Computed values

An O atom (neighbours In at 2.08 Å (which has 5 O), In at 2.15 Å (5 O), In at 2.15 Å (5 O), In at 2.42 Å (6 O)) in a-InGaO (In:Ga = 2:1) (non-defective cell, melt-quench realization 1, spectrum broadened by 1 eV, photon energies calibrated using the experimental ZnO peak) was studied in r2SCAN with half a core hole (remark: not checked against measurements; a learned potential made the glass), where its cross section at the 1st of 2 maxima in the O K-edge NEXAFS spectrum equals 1.37 Mb and its O K-edge XANES peak height (absolute cross section, 2nd of 2 peaks) equals 0.87 Mb.
Within r2SCAN with half a core hole, an O atom (neighbours Ga at 1.83 Å (which has 4 O), Zn at 2.00 Å (4 O), In at 2.06 Å (5 O)) in amorphous InGaZnO4 of low density (4.75 g/cm³) (defect-free, quenched sample 7, 1 eV broadening, energy scale calibrated to ZnO's measured peak) (remark: not checked against measurements; a learned potential made the glass) is found to have a cross section at the 1st of 4 maxima in the O K-edge NEXAFS spectrum of 1.27 Mb, an O K-edge XANES peak height (absolute cross section, 2nd of 4 peaks) of 1.07 Mb, an O K-edge NEXAFS cross section at the 3rd of 4 maxima of 0.45 Mb and a cross section at the 4th of 4 maxima in the O K-edge XANES of 0.49 Mb.
Within LAK with a full core hole on r2SCAN geometries, an O atom (neighbours Zn at 2.01 Å (which has 4 O), Zn at 2.03 Å (5 O), In at 2.05 Å (4 O), In at 2.25 Å (4 O); 2.44 Å from the defect) at an O vacancy (charge 0; the missing O was bonded to 4 In; nearest metals In at 1.7 Å, In at 1.8 Å, In at 2.5 Å, Zn at 2.9 Å and In at 2.9 Å) in a-InZnO (In:Zn = 1:2) (broadened by 1 eV, energy scale aligned to the experimental peak of ZnO) (remark: not checked against measurements; a learned potential made the glass; includes a lasting rearrangement of the glass) is found to have a cross section at the 1st of 4 maxima in the O K-edge NEXAFS spectrum of 0.67 Mb, an O K-edge XANES peak height (absolute cross section, 2nd of 4 peaks) of 0.75 Mb, an O K-edge NEXAFS cross section at the 3rd of 4 maxima of 0.74 Mb and a cross section at the 4th of 4 maxima in the O K-edge XANES of 0.53 Mb.
An O atom (neighbours Zn at 1.88 Å (which has 4 O), Ga at 1.89 Å (5 O), Zn at 1.99 Å (4 O), Ga at 2.15 Å (5 O)) in amorphous In-Ga-Zn oxide (In:Ga:Zn = 1:4:1) (defect-free, quenched sample 7, 1 eV broadening, energy scale calibrated to ZnO's measured peak) was studied in r2SCAN with half a core hole (remark: not checked against measurements; a learned potential made the glass), where its cross section at the 1st of 4 maxima in the O K-edge NEXAFS spectrum equals 0.84 Mb, its O K-edge XANES peak height (absolute cross section, 2nd of 4 peaks) equals 1.29 Mb, its O K-edge NEXAFS cross section at the 3rd of 4 maxima equals 0.70 Mb and its cross section at the 4th of 4 maxima in the O K-edge XANES equals 0.46 Mb.
An O atom (neighbours Ga at 1.95 Å (which has 5 O), Zn at 2.11 Å (3 O), In at 2.34 Å (5 O), In at 2.36 Å (6 O), In at 2.46 Å (5 O); 2.1 Å from the defect) at an O vacancy (charge 0; the missing O was bonded to 2 In and 1 Zn; nearest metals Zn at 1.3 Å, In at 2.1 Å, In at 2.2 Å, Ga at 2.9 Å and Ga at 3.0 Å) in amorphous In-Ga-Zn oxide (In:Ga:Zn = 2:1:3) (1 eV broadening, energy scale calibrated to ZnO's measured peak) was studied in LAK with a full core hole on r2SCAN geometries (remark: not checked against measurements; a learned potential made the glass), where its cross section at the 1st of 3 maxima in the O K-edge NEXAFS spectrum equals 1.02 Mb, its O K-edge XANES peak height (absolute cross section, 2nd of 3 peaks) equals 0.70 Mb and its O K-edge NEXAFS cross section at the 3rd of 3 maxima equals 0.47 Mb.
An O atom (neighbours Ga at 1.91 Å (which has 5 O), Zn at 1.96 Å (4 O), Zn at 1.97 Å (4 O), Zn at 2.29 Å (4 O)) in a-GaZnO (Ga:Zn = 1:1) (non-defective cell, melt-quench realization 3, spectrum broadened by 1 eV, photon energies calibrated using the experimental ZnO peak) was studied in r2SCAN with half a core hole (remark: not checked against measurements; a learned potential made the glass), where its cross-section at the top of the only O K-edge NEXAFS peak equals 1.45 Mb.